{"compound": "KMn4Fe3O12", "space_group": "Im-3", "method": "PBE+U", "heat of formation [eV atom⁻¹]": -1.72}
{"compound": "antiperovskite Ca₃PbO", "space_group": "Pm3̄m", "method": "PBEsol", "heat of formation [eV atom⁻¹]": -1.64}
{"compound": "B1 germanium carbide", "method": "revTPSS", "remark": "doubtful: it includes the strain energy of another functional's geometry", "heat of formation [eV atom⁻¹]": 1.01}
{"compound": "RuCo2Si6", "space_group": "P-3m1", "method": "r2SCAN", "heat of formation [eV atom⁻¹]": -0.36}
{"compound": "trigonal YGaAlN₃", "space_group": "P3m1", "method": "r2SCAN", "heat of formation [eV atom⁻¹]": -0.98}
{"compound": "ScAlO3", "space_group": "R-3", "system": "R3 order with 64% unlike pairs", "method": "PBE", "heat of formation [eV atom⁻¹]": -3.22}
{"compound": "rhombohedral Na₂Li₂TeSe", "space_group": "R3m", "method": "LDA", "heat of formation [eV atom⁻¹]": -1.07}
{"compound": "La2PdTi3O10", "space_group": "I-4m2", "method": "PBE", "remark": "doubtful: it includes the strain energy of another functional's geometry", "heat of formation [eV atom⁻¹]": -2.81}
{"compound": "orthorhombic Cu₃BiP₂Cl₂", "space_group": "Fmm2", "method": "PET-OMAD-S (machine-learned potential)", "heat of formation [eV atom⁻¹]": -0.15}
{"compound": "β-Ge3N4", "space_group": "P63/m", "method": "PBE", "remark": "doubtful: it includes the strain energy of another functional's geometry", "heat of formation [eV atom⁻¹]": -0.06, "lab value": "Ge3N4 (phase not stated): formation enthalpy -67 kJ/mol, or -0.099 eV/atom (298 K)"}
{"compound": "cubic ScTaV₄", "space_group": "F4̄3m", "method": "PBE", "heat of formation [eV atom⁻¹]": 0.11}
{"compound": "tetragonal La₂MnAlO₆", "space_group": "P4/mmm", "method": "PBE", "remark": "doubtful: it includes the strain energy of another functional's geometry", "heat of formation [eV atom⁻¹]": -2.86}
{"compound": "orthorhombic Na₆CTe", "space_group": "Pmmm", "method": "PET-OMAD-S (machine-learned potential)", "heat of formation [eV atom⁻¹]": 0.26}
{"compound": "CsGaCuAs2", "space_group": "P-4m2", "method": "PET-OMAD-S (machine-learned potential)", "heat of formation [eV atom⁻¹]": -0.20}
{"compound": "tetragonal Ni₆SbTe₂", "space_group": "I4mm", "method": "r2SCAN", "heat of formation [eV atom⁻¹]": -0.15}
{"compound": "LaTaO4", "space_group": "P2/c", "method": "MACE-MPA-0 (machine-learned potential)", "heat of formation [eV atom⁻¹]": -3.43}